Calculated properties

- BaTl2S2Se2 in #66: r²SCAN static dielectric constant ε0 12.1
- K4GaI5 in #79: PBEsol static dielectric constant ε0 9.2
- Rb3KS2 in #115: PBEsol static dielectric constant ε0 6.3
- Zn4O3S in #121: r2SCAN+D3(BJ) static dielectric constant ε0 9.5
- Sc3YO6 in R-3: PBEsol static dielectric constant ε0 17.7
- Na4GaICl4 in #12: PBEsol static dielectric constant ε0 14.2
- K2MgZrS4 in #10: PBEsol (remark: doubtful) static dielectric constant ε0 22.2
- Zr3GeO8 in #121: r²SCAN static dielectric constant ε0 23.1
- LiTiNO in Pmmn: PBEsol (remark: doubtful) static dielectric constant ε0 116.0
- MgZn3Se4 in P-43m, on the lattice of MgZn3S4: PBEsol static dielectric constant ε0 8.2
- MgAl2Se4 in #111: r2SCAN+D3(BJ)-ATM static dielectric constant ε0 7.5
- Y3ScO6 in #148, under uniaxial strain of +2% in the [11-20] direction, other dimensions fixed: PBEsol static dielectric constant ε0 14.6